* O in-diffusion at the N-terminated ε-TaN(10-11) surface, 8 O adatoms per cell (9.5 per nm²), the least tightly bound one going from its lowest-energy adsorbed state to its lowest-energy absorbed state up to 2.15 Å deep, the rest staying on the surface: BEEF-vdW + harmonic transition-state theory on rescaled rev-vdW-DF2 geometries and vibrations (remark: not checked against measurements; the layer reconstructs the surface, and other reconstructions may be lower; metastable, as a structure with a displaced host atom lies lower; the highest saddle may be that of a move along the surface; the saddle leads to a state with a displaced host atom) log10 of the rate coefficient in 1/s at 200 °C -9.7, log10 of the rate coefficient in 1/s at 300 °C -5.7, log10 of the rate coefficient in 1/s at 400 °C -2.9
* outward diffusion of N at the Ru(10-11) surface, the most weakly bound atom of an adsorbed layer of 10.6 N atoms/nm² (7 per cell), with the others left on the surface, from its most stable site up to 2.15 Å deep to that on the surface: BEEF-vdW + harmonic transition-state theory on rescaled rev-vdW-DF2 geometries and vibrations (remark: not checked against measurements; the highest saddle may be that of a move along the surface) log10 of the rate coefficient in 1/s at 200 °C 0.6, log10 of the rate coefficient in 1/s at 300 °C 2.8, log10 of the rate coefficient in 1/s at 400 °C 4.4
* out-diffusion of fluorine at the (110) face of niobium, 1.6 × 10¹⁴ F atoms/cm², migration from the most favorable site 2.15–4.3 Å deep to the most favorable one no deeper than 2.15 Å: rev-vdW-DF2 + harmonic transition-state theory (remark: not checked against measurements) log10 of the rate coefficient in 1/s at 200 °C 3.7, log10 of the rate coefficient in 1/s at 300 °C 5.3, log10 of the rate coefficient in 1/s at 400 °C 6.4
* O diffusion into the Rh(111) surface, 8 O adatoms per cell (14.2 per nm²), the least tightly bound one going from its lowest-energy adsorbed state to its lowest-energy absorbed state up to 2.15 Å deep, the rest staying on the surface: RPBE + harmonic transition-state theory on rescaled rev-vdW-DF2 geometries and vibrations (remark: not checked against measurements; the saddle leads to a state with a displaced host atom) log10 of the rate coefficient in 1/s at 200 °C -13.3, log10 of the rate coefficient in 1/s at 300 °C -8.6, log10 of the rate coefficient in 1/s at 400 °C -5.4